Computed values

1. orthorhombic KBiRu2O6 (Imm2, No. 44), uniaxial strain ε = -4.5% along [001]: r²SCAN d_max from K to its first coordination shell 2.637 Å, ⟨ε⊥⟩ 1.726 %
2. KAlRu2O6 (Imm2), +0.5% biaxial strain in the (001) plane: r²SCAN d_max from K to its first coordination shell 2.562 Å, strain perpendicular to the (001) plane -0.430 %